orthorhombic InBi (indium bismuthide) (Pmmn), (010) facet, t_film = 11.3 Å
functional: LDA
work function: 4.16 eV

monoclinic WMo2SnS8 (Pm), sheet, 1-layer slab
functional: rev-vdW-DF2
work function: 5.74 eV

CoPd2Ni4 (R3m), (11-20) surface, 6.4 Å film
functional: r²SCAN
work function: 4.44 eV

Ta2WMo (P4mm), (110) surface, 9.0 Å film
functional: LDA
work function: 4.89 eV

tetragonal V2MoAu (P4/mmm), (110) facet, t_film = 11.0 Å
functional: WC
work function: 4.72 eV

hexagonal TaNbInC (P-6m2), (11-20) facet, t_film = 6.3 Å
functional: HSE06
work function: 3.77 eV

Hf2TiSe2Te4, sheet
functional: HSE06
work function: 4.96 eV

monoclinic PtPdSe4 (C2/m), sheet, 2L
functional: r2SCAN+SOC
work function: 5.10 eV

trigonal NbW2 (P-3m1), (10-10) facet, t_film = 7.8 Å
functional: LDA
work function: 4.22 eV

tetragonal YNbSn (P4/nmm), (100) facet, t_film = 8.3 Å
functional: r²SCAN
work function: 3.74 eV

Ta2W, (001) film, about 10 Å thick, with Ti for the outermost Ta
functional: HSEsol
work function: 3.22 eV

trigonal Mg4Pd2Ag3 (P-3m1), (10-10) facet, t_film = 11.7 Å
functional: PBEsol
work function: 3.97 eV

rhombohedral TiCrC (R3m), (11-20) facet, t_film = 8.9 Å
functional: r²SCAN
work function: 3.26 eV

Nb2Cu, (001) film, around 9 angstroms thick, outermost niobium swapped out for vanadium
functional: HSE06
remark: doubtful
work function: 3.29 eV

tetragonal Hf5Mn4Fe (P4/mmm), (101) facet, t_film = 12.2 Å
functional: PBEsol
work function: 3.64 eV

tetragonal Ca3Mg2Ag (P4/mmm), (110) facet, t_film = 10.5 Å
functional: r2SCAN+D3(BJ)
work function: 3.01 eV

tetragonal Mg4CuZn (I422), (100) facet, t_film = 9.8 Å
functional: HSE06
work function: 3.58 eV

Ni3Te2Se4 (C2/m), (110) surface, 14.4 Å film
functional: SOGGA
work function: 5.12 eV

orthorhombic TiMoAl2 (Imm2), (010) facet, t_film = 12.6 Å
functional: vdW-DF3-opt2
work function: 4.53 eV

tetragonal CrCuAl (P4/nmm), (101) facet, t_film = 8.3 Å
functional: HSE12s
work function: 3.88 eV

TaTe2 (tantalum ditelluride), sheet
functional: HISS
work function: 5.14 eV

Hf4VC5, (001) film, ~11 Å thick ({100} of the parent cubic lattice)
functional: r²SCAN
work function: 3.90 eV

orthorhombic AuAg4In (Cmmm), (010) facet, t_film = 12.5 Å
functional: LDA
remark: doubtful
work function: 4.40 eV

Pd6Cu2Ge (P-62m), (10-10) surface, 18.8 Å film
functional: HSE06
work function: 4.63 eV